Simulation summary

At the PET-OMat-S (machine-learned potential) level, FeNi2Au (space group R-3m, #166) shows a lowest optical phonon at the zone centre (negative if imaginary) of 61.46 cm⁻¹.
According to PBEsol, SrCu2GeTe4 (space group I-42m, #121) has a lowest optical phonon at the zone centre (negative if imaginary) of 17.74 cm⁻¹.
At the PBEsol level, BeHgZn3Se5 (space group Imm2) shows a lowest optical phonon at the zone centre (negative if imaginary) of 23.46 cm⁻¹.
At the PET-OMat-S (machine-learned potential) level, Mn3FeNi4 (space group P4/mmm, #123) shows a lowest optical phonon at the zone centre (negative if imaginary) of 88.35 cm⁻¹.